r2SCAN+rVV10 with HSE06 band edges run on tetragonal TaO₂(110)/tetragonal ZnP₂(001) interface (remark: this method failed a lab check: a barrier's change between two metals on one substrate) finished: ΦBn = 0.953 eV, ΦBp = 1.17 eV